First-principles data

| Formula | Symmetry | Case | Theory | Remark | Result |
|---|---|---|---|---|---|
| AuPt | No. 187 | +2.25% biaxial strain in the (0001) plane | EAM (force field) | doubtful: it relaxed to a cell whose proportions differ from the given one's by over 8% | energy difference ΔE with respect to the unstrained lattice 12.48 meV per atom; mean biaxial stress (tension positive) 4.815 GPa |
| Mo2WS6 | No. 8 | +1.5% uniaxial strain along [010] | optB88-vdW | - | energy difference ΔE with respect to the unstrained lattice 2.531 meV per atom; stress along the uniaxial loading direction (positive for tension) 2.892 GPa |
| CuS | No. 131 | +3% biaxial strain in the (001) plane, other dimensions held | PET-MAD-S 1.6 (machine-learned potential) | - | energy difference ΔE with respect to the unstrained lattice 14.38 meV per atom; mean biaxial stress (tension positive) 4.078 GPa |
| MoW2NbSe8 | No. 25 | +1.5% biaxial strain in the (010) plane, other dimensions held | r2SCAN+D3(BJ) | - | energy difference ΔE with respect to the unstrained lattice 6.364 meV per atom; mean biaxial stress (tension positive) 3.232 GPa |